Simulation summary

* AuTeH (P-1): optB88-vdW density of states within about 0.4 eV of the Fermi energy 0.115 states/eV per atom
* Zr$_{5}$NbC$_{6}$ (C2/m), neutral C vacancy (site 2 of 2), 36 atoms/cell: r²SCAN density of states within about 0.4 eV of the Fermi energy 0.204 states/eV per atom
* La$_{4}$Ge$_{2}$As (I-42d), Bi substitutional on As, on 1 of 4 sublattice sites: mBEEF density of states within about 0.4 eV of the Fermi energy 0.727 states/eV per atom
* ordered Zr$_{0.5}$Ti$_{0.5}$Te$_{2}$ (P2/m), Ag substitutional on Zr, on 1 of 4 sublattice sites: DFT-LDA density of states within about 0.4 eV of the Fermi energy 0.524 states/eV per atom
* Mo$_{2}$RhPt (Pmm2), neutral Pt vacancy, 32 atoms/cell: GGA-PBEsol density of states within about 0.4 eV of the Fermi energy 0.730 states/eV per atom
* Ba$_{2}$MgAg$_{3}$Zn$_{4}$ (P-4m2), neutral Ag vacancy (4-fold site), 30 atoms/cell: HSE density of states within about 0.4 eV of the Fermi energy 0.505 states/eV per atom
* monoclinic TaTe$_{2}$ (C2/m), Bi substitutional on Te (site 3 of 3), on 1 of 18 sublattice sites: rVV10 density of states within about 0.4 eV of the Fermi energy 0.478 states/eV per atom
* CeNi$_{2}$As$_{2}$ (P4/nmm): rVV10 density of states within about 0.4 eV of the Fermi energy 2.395 states/eV per atom
* Pt$_{3}$B (P6$_{3}$22), Al substitutional on B, on 1 of 6 sublattice sites: MVS density of states within about 0.4 eV of the Fermi energy 0.412 states/eV per atom
* TaCoSi (Pnma), neutral Co-on-Ta antisite, 24-atom cell: AM05 density of states within about 0.4 eV of the Fermi energy 0.638 states/eV per atom, spin polarization near the Fermi level -2.57 %, total magnetization of the cell 1.637 Bohr magnetons, largest atomic spin magnetic moment 1.023 Bohr magnetons
* Mg3Y3CuZnGa (P3), neutral C interstitial, 27-atom cell: GGA-PBEsol density of states within about 0.4 eV of the Fermi energy 0.732 states/eV per atom
* L12 Au$_{3}$Cu, Mn substitutional on Cu, 25% Mn doping: GGA-PBEsol density of states within about 0.4 eV of the Fermi energy 0.343 states/eV per atom, spin polarization near the Fermi level -18.51 %, total magnetization of the cell 4.624 Bohr magnetons, largest atomic spin magnetic moment 4.183 Bohr magnetons
* ScMnRh6 (Pmmm): GGA-PBEsol density of states within about 0.4 eV of the Fermi energy 1.086 states/eV per atom, largest atomic spin magnetic moment 2.943 Bohr magnetons
* Sc$_{2}$Pd$_{2}$Sn (R-3m), neutral Sc-on-Pd antisite defect, 35 atoms/cell: SCAN+rVV10 density of states within about 0.4 eV of the Fermi energy 0.450 states/eV per atom
* NbCr2Mn3Ru6 (C2/m): DFT-LDA density of states within about 0.4 eV of the Fermi energy 1.115 states/eV per atom, spin polarization near the Fermi level 38.45 %, largest atomic spin magnetic moment 2.911 Bohr magnetons
* Cu$_{2}$O (P4$_{3}$2$_{1}$2): WC density of states within about 0.4 eV of the Fermi energy 0.080 states/eV per atom
* Zr9Mo4O3 (P63/mmc), Hf substituting for Zr (14-fold site), 1 in 18: r2SCAN+D3(BJ)-ATM density of states within about 0.4 eV of the Fermi energy 0.628 states/eV per atom
* AuSnSb (R3), Zn substituting for Au (site 1 of 3), 1 in 12: r²SCAN density of states within about 0.4 eV of the Fermi energy 0.421 states/eV per atom
* Mg$_{3}$Zn$_{8}$Ga (Cm), neutral B at an interstitial site, 36 atoms/cell: GGA-PBEsol density of states within about 0.4 eV of the Fermi energy 0.281 states/eV per atom
* PdBiSe (P3m1), neutral N interstitial, 27-atom cell: HLE17 density of states within about 0.4 eV of the Fermi energy 0.462 states/eV per atom
* Ca$_{2}$Pd$_{4}$InSb$_{3}$ (P-4m2), neutral Sb-on-Ca antisite defect, 30 atoms/cell: GGA-PBEsol density of states within about 0.4 eV of the Fermi energy 0.461 states/eV per atom
* D022 TiAl3 (I4/mmm), Mo substituting for Al (site 2 of 2), 1 in 27: r2SCAN+SOC density of states within about 0.4 eV of the Fermi energy 0.466 states/eV per atom
* Cu$_{6}$InO$_{8}$Cl (Fm-3m): LDA+U density of states within about 0.4 eV of the Fermi energy 0.458 states/eV per atom
* Sr2MgAg3Bi4 (C222), Hf substituting for Sr, 1 in 6: r²SCAN density of states within about 0.4 eV of the Fermi energy 0.188 states/eV per atom